compound & symmetry & system & functional & remark & E_surf [J/m²] \\
\hline
HfMoN & P4/nmm & (101) surface, 8.8 Å film & MACE-MPA-0 (machine-learned potential) & - & 2.61 \\
(1 0 0) YAu2Ga2 surface & I4/mmm, No. 139 & 4.0 Å thin film & rMS-RPBEl & doubtful: it includes the strain energy of another functional's geometry & 1.10 \\
(1 0 1) Pt5Zn4Ga surface & P4/mmm, No. 123 & 8.4 Å thin film & r²SCAN & doubtful: it includes the strain energy of another functional's geometry & 1.60 \\
(11-20) Sr2LaRh surface & R3m, No. 160 & 4.1 Å thin film & N12 & doubtful: it includes the strain energy of another functional's geometry & 0.48 \\
(1 0 0) WMo2Al8 surface & C2/m, No. 12 & 9.0 Å thin film & MACE-MPA-0 (machine-learned potential) & - & 2.16 \\
(1 1 0) Ru2CoNi2Al5 surface & P4/mmm, No. 123 & 4.2 Å thin film & GGA-PBEsol & - & 2.31 \\
(1 0 0) BaMgGaSn2 surface & I-4m2, No. 119 & 7.0 Å thin film & r²SCAN & - & 0.62 \\
(1 1 0) Ru4Ni surface & Immm, No. 71 & 8.6 Å thin film & HSE & doubtful: it includes the strain energy of another functional's geometry & 2.68 \\
(1 0 0) CaAgCuSi2 surface & I-4m2, No. 119 & 8.2 Å thin film & HSE & doubtful: it includes the strain energy of another functional's geometry & 1.12 \\
(1 1 0) Sc5SnBi4 surface & I4/m, No. 87 & 13.2 Å thin film & BEEF-vdW & doubtful: it includes the strain energy of another functional's geometry & 0.74 \\
(11-20) Ti2PtCuAl2 surface & P-6m2, No. 187 & 4.3 Å thin film & EAM (force field) & - & 1.24 \\
(1 0 0) ordered Ga0.2Al0.8As0.6Sb0.4 surface & I-4m2, No. 119 & 4.2 Å thin film & r2SCAN+D3(BJ)-ATM+SOC & doubtful: it includes the strain energy of another functional's geometry & 0.68 \\
(1 0 0) orthorhombic LuFeO3 surface & - & 11.0 Å thin film & HSE & - & 1.24 \\
(1 1 0) Ti3IrRh2 surface & P4/mmm, No. 123 & 8.2 Å thin film & GGA-PBEsol & - & 2.28 \\
(0 1 0) ordered Hf0.5Ti0.5WO4 surface & Imm2, No. 44 & 10.2 Å thin film & PET-OMAD-S (machine-learned potential) & - & 1.11 \\
Ca2Pd6Si & R-3m & (0001) surface, 20.2 Å film & HISS & doubtful: it includes the strain energy of another functional's geometry & 1.23 \\